Simulation summary

1. MoSi$_{2}$C$_{3}$(010) surface (Imm2, No. 44), slab thickness = 4.8 Å: DFT (LDA) density of states N(E) averaged over approximately E$_{F}$ ± 0.2 eV 0.156 states/eV per atom
2. MoSi2-type Zr$_{2}$Cu(001) surface, slab thickness = 16.6 Å: DFT-PBEsol density of states N(E) averaged over approximately E$_{F}$ ± 0.2 eV 1.292 states/eV per atom
3. Cu$_{2}$ScN$_{2}$Cl(11$\bar{2}$0) surface (P$\bar{6}$m2, No. 187), slab thickness = 9.5 Å: DFT-PBEsol density of states N(E) averaged over approximately E$_{F}$ ± 0.2 eV 0.726 states/eV per atom
4. VScGe$_{4}$(110) surface (F222, No. 22), slab thickness = 8.7 Å: DFT-PBEsol density of states N(E) averaged over approximately E$_{F}$ ± 0.2 eV 0.695 states/eV per atom
5. Ag3Cd (P63/mmc), (0001) surface, 7.1 Å film: WC density of states N(E) averaged over approximately E$_{F}$ ± 0.2 eV 0.317 states/eV per atom
6. PbSn (Pmma), (100) surface, 4.7 Å film: PBE+SOC density of states N(E) averaged over approximately E$_{F}$ ± 0.2 eV 0.880 states/eV per atom
7. Ru$_{2}$NbTi(110) surface (Fm$\bar{3}$m, No. 225), slab thickness = 4.4 Å: DFT (LDA) (remark: doubtful) density of states N(E) averaged over approximately E$_{F}$ ± 0.2 eV 0.864 states/eV per atom
8. Al$_{2}$CuRu(110) surface (P4/mmm, No. 123), slab thickness = 8.6 Å: BLYP (remark: doubtful) density of states N(E) averaged over approximately E$_{F}$ ± 0.2 eV 0.402 states/eV per atom
9. ordered Hf$_{0.5}$Zr$_{0.5}$N (I4$_{1}$/amd, No. 141): DFT-PBEsol density of states N(E) averaged over approximately E$_{F}$ ± 0.2 eV 0.310 states/eV per atom
10. AuIn2, (111) film, about 11 Å thick, with Al for the outermost In: DFT-PBE density of states N(E) averaged over approximately E$_{F}$ ± 0.2 eV 0.395 states/eV per atom
11. Al$_{2}$V$_{3}$TiC$_{2}$(11$\bar{2}$0) surface (P3m1, No. 156), slab thickness = 4.4 Å: revPBE density of states N(E) averaged over approximately E$_{F}$ ± 0.2 eV 0.540 states/eV per atom
12. tin antimonide, (100)-oriented slab, roughly 9 angstroms thick: DFT-PBE density of states N(E) averaged over approximately E$_{F}$ ± 0.2 eV 0.437 states/eV per atom
13. metallic rhodium: DFT-PBEsol density of states N(E) averaged over approximately E$_{F}$ ± 0.2 eV 1.263 states/eV per atom, mean Fermi velocity ⟨v$_{F}$⟩ 6.237 10⁵ m/s
14. TaHfC$_{2}$(110) surface (P4/mmm, No. 123), slab thickness = 9.0 Å: optB88-vdW density of states N(E) averaged over approximately E$_{F}$ ± 0.2 eV 0.214 states/eV per atom
15. Hf$_{3}$O$_{8}$(010) surface (Cmmm, No. 65), slab thickness = 5.6 Å: DFT-PBE density of states N(E) averaged over approximately E$_{F}$ ± 0.2 eV 1.079 states/eV per atom
16. rock-salt zirconium mononitride(110) surface, slab thickness = 11.2 Å: DFT (LDA) density of states N(E) averaged over approximately E$_{F}$ ± 0.2 eV 0.405 states/eV per atom
17. SnNbS$_{4}$ (P2/m, No. 10): PBE+D3(BJ) density of states N(E) averaged over approximately E$_{F}$ ± 0.2 eV 0.442 states/eV per atom, G$_{H}$ 26.30 GPa, polycrystalline Young's modulus (Hill) 64.36 GPa
18. PbSi$_{2}$Ge$_{3}$(010) surface (Imm2, No. 44), slab thickness = 12.2 Å: AM05 density of states N(E) averaged over approximately E$_{F}$ ± 0.2 eV 0.250 states/eV per atom
19. iron monoaluminide, (110)-oriented slab, approximately 8 Å thick, with Sn on the outermost Al sites: DFT-PBE (remark: doubtful) density of states N(E) averaged over approximately E$_{F}$ ± 0.2 eV 0.995 states/eV per atom
20. ZnNiLaSi(100) surface (Cmmm, No. 65), slab thickness = 10.4 Å: DFT-PBEsol density of states N(E) averaged over approximately E$_{F}$ ± 0.2 eV 0.625 states/eV per atom
21. MoSiC2 (P63mc): DFT-r2SCAN density of states N(E) averaged over approximately E$_{F}$ ± 0.2 eV 0.309 states/eV per atom
22. potarite (HgPd), (110) surface, slab thickness = 8.5 Å: DFT (LDA) density of states N(E) averaged over approximately E$_{F}$ ± 0.2 eV 0.360 states/eV per atom
23. dhcp palladium(0001) surface, slab thickness = 6.8 Å: optB88-vdW density of states N(E) averaged over approximately E$_{F}$ ± 0.2 eV 2.495 states/eV per atom
24. VTaN$_{2}$ (Imm2, No. 44): DFT-PBEsol (remark: doubtful) density of states N(E) averaged over approximately E$_{F}$ ± 0.2 eV 0.092 states/eV per atom
25. Ti$_{2}$CTe$_{2}$ (I4/mmm, No. 139): DFT (LDA) density of states N(E) averaged over approximately E$_{F}$ ± 0.2 eV 0.989 states/eV per atom
26. NbHfC$_{2}$(10$\bar{1}$0) surface (R$\bar{3}$m, No. 166), slab thickness = 3.7 Å: DFT-PBE density of states N(E) averaged over approximately E$_{F}$ ± 0.2 eV 0.302 states/eV per atom
27. FeB-type titanium monosilicide(010) surface, slab thickness = 7.2 Å: DFT-PBEsol density of states N(E) averaged over approximately E$_{F}$ ± 0.2 eV 0.691 states/eV per atom
28. ZrTiSi2, (010) film, about 14 Å thick (on the ordered crystal's own axes): DFT-r2SCAN density of states N(E) averaged over approximately E$_{F}$ ± 0.2 eV 0.493 states/eV per atom
29. white tin (elemental tin), (100) surface, slab thickness = 11.6 Å: WC density of states N(E) averaged over approximately E$_{F}$ ± 0.2 eV 0.543 states/eV per atom
30. tetragonal Ba-122(101) surface, slab thickness = 11.3 Å: DFT-PBE (remark: doubtful) density of states N(E) averaged over approximately E$_{F}$ ± 0.2 eV 1.170 states/eV per atom
31. Ag2CoSn (P4/nmm), (100) surface, 6.1 Å film: optB88-vdW density of states N(E) averaged over approximately E$_{F}$ ± 0.2 eV 0.888 states/eV per atom
32. TiPdGe (P-62m), (10-10) surface, 9.5 Å film: DFT-PBEsol density of states N(E) averaged over approximately E$_{F}$ ± 0.2 eV 0.897 states/eV per atom